Calculated properties

RPBE run on Li₂TaSbO₆ (space group R3), ε_biax = +1.2% in the (11-20) plane (remark: doubtful) finished: hole mass (harmonic mean over directions) = 2.342 m_e
PET-MAD-S 1.6 (machine-learned potential) run on GeO2 (space group C2221), +2% biaxial strain in the (001) plane, other dimensions held finished: energy relative to the unstrained cell = 2.759 meV/atom, mean in-plane stress, positive in tension = 1.359 GPa